Simulation summary

formula & space group & system & theory & remark & substitution energy E$_{sub}$ [eV] \\
\hline
Zn2TiO4 & P4322 & Sn substituting for Zn (6-fold site), 1 in 8 & r²SCAN+rVV10 & - & 2.09 \\
tetragonal YNiB$_{4}$ & I4/mmm & Al$_{B}$ center (3-fold site), 1 in 16 & HSE06 & doubtful: it includes the strain energy of another functional's geometry & 2.59 \\
tetragonal ScAl$_{2}$Si & P4/mmm & Ni$_{Al}$ center, 1 in 16 & LDA & doubtful: it includes the strain energy of another functional's geometry & -0.77 \\
rhombohedral SrPdBi$_{2}$O$_{6}$ & R3 & Cu$_{Pd}$ center, 1 in 4 & r2SCAN & doubtful: the cells may differ in a second way, such as a distortion that only some of them made, so their differences needn't come from the stated change & 0.15 \\
zinc-blende GaN & F$\bar{4}$3m & Ir$_{Ga}$ center, 1 in 16 & LDA & doubtful: it includes the strain energy of another functional's geometry & 5.96 \\
tetragonal Hf$_{2}$Pt$_{9}$Zn & P4/mmm & Zr$_{Hf}$ center, 1 in 8 & PBEsol & - & 0.14 \\
orthorhombic TiSiC$_{2}$ & Pmc2$_{1}$ & Hf$_{Ti}$ center, 1 in 8 & HSE06 & doubtful: it includes the strain energy of another functional's geometry & 0.07 \\
A15 V3Pd & Pm-3n & Ti substituting for Pd, 1 in 8 & SevenNet-0 (machine-learned potential) & - & 0.96 \\
Mg2SiO4 & Cmc21 & Ge substituting for Mg (6-fold site), 1 in 20 & PET-OMAD-S (machine-learned potential) & - & 5.02 \\
monoclinic Sb$_{2}$S$_{2}$Se & C2/m & As$_{S}$ center (3-fold site), 1 in 12 & LDA & - & 1.03 \\
A15 Nb$_{3}$Te & - & S$_{Te}$ center, 1 in 16 & MACE-MPA-0 (machine-learned potential) & - & 0.21 \\
Pa3As4 & I-43d & Si substituting for As, 1 in 16 & PBEsol & - & 1.14 \\
ilmenite CdSnO$_{3}$ & R$\bar{3}$ & Hf$_{Sn}$ center, 1 in 8 & PET-OMat-S (machine-learned potential) & - & -5.29 \\
trigonal Pt$_{2}$Si & P31m & Ni$_{Pt}$ center (11-fold site), 1 in 18 & r2SCAN & doubtful: it includes the strain energy of another functional's geometry & 0.26 \\
rhombohedral Ga$_{2}$Al$_{3}$N$_{4}$P & R3m & As$_{N}$ center (site 3 of 4), 1 in 12 & r2SCAN & - & 2.36 \\
tetragonal ZrTiFe$_{2}$ & P4/mmm & vanadium on the Ti site, 1 in 8 & r2SCAN & - & 0.95 \\
Zr2Si & I4/mcm & Ru substituting for Si, 1 in 8 & r2SCAN & - & 1.89 \\
6R-CaSi2 & R-3m & Na substituting for Ca, 1 in 8 & r2SCAN & - & 1.18 \\
orthorhombic CaTi$_{2}$O$_{4}$ & Cmcm & Lu$_{Ca}$ center, 1 in 6 & PET-OMat-S (machine-learned potential) & - & -0.21 \\
trigonal Mg$_{3}$Cd$_{3}$S$_{2}$Se$_{4}$ & P3m1 & Al$_{Cd}$ center (next to 3 S and 1 Se), 1 in 12 & r2SCAN & doubtful & 0.55 \\
tetragonal TaRuCu$_{2}$ & I4/mmm & Co$_{Ru}$ center, 1 in 9 & PBEsol & - & 0.32 \\
Fe2AlB2 & Cmmm & Mn substituting for Fe, 1 in 10 & SevenNet-l3i5 (machine-learned potential) & - & -0.29 \\
monoclinic In$_{6}$GaPAs$_{6}$ & Cm & Sn$_{As}$ center (site 2 of 6), 1 in 18 & r²SCAN+D3(BJ) & doubtful: it includes the strain energy of another functional's geometry & 1.69 \\
rhombohedral Sr$_{3}$CaAl$_{8}$ & R3m & K$_{Sr}$ center (next to 12 Al, 3 Ca and 1 Sr), 1 in 12 & SCAN+rVV10 & doubtful: it includes the strain energy of another functional's geometry & 1.37 \\
CsCl-type PdCu & - & Lu$_{Pd}$ center, 1 in 16 & HSE06 & - & -2.08 \\
zeta′-Au5Sn & - & Re substituting for Sn, 1 in 4 & r2SCAN & doubtful & 2.92 \\
tetragonal CuGa$_{2}$Te$_{4}$ & P$\bar{4}$2m & I$_{Te}$ center, 1 in 16 & PBEsol & - & -0.51 \\
tetragonal Mg$_{3}$La$_{4}$Y & P4/mmm & Ba$_{La}$ center (13-fold site), 1 in 16 & BEEF-vdW & doubtful: it includes the strain energy of another functional's geometry & 0.54 \\
AlB2-type TiB2 & P6/mmm & Li substituting for Ti, 1 in 8 & PBEsol & - & 3.71 \\
rhombohedral K$_{5}$LiSb$_{2}$ & R$\bar{3}$m & Cd$_{Li}$ center, 1 in 4 & BLYP & doubtful: it includes the strain energy of another functional's geometry & 0.78 \\
rhombohedral Ca$_{3}$Sc$_{3}$ZnS$_{8}$ & R$\bar{3}$m & N$_{S}$ center (6-fold site), 1 in 16 & r²SCAN+SOC & doubtful: it includes the strain energy of another functional's geometry & 1.25 \\
monoclinic Ga$_{2}$Al$_{4}$N$_{3}$P$_{3}$ & Cm & Si$_{Ga}$ center (4-fold site), 1 in 4 & vdW-DF2 & doubtful: it includes the strain energy of another functional's geometry & 0.57 \\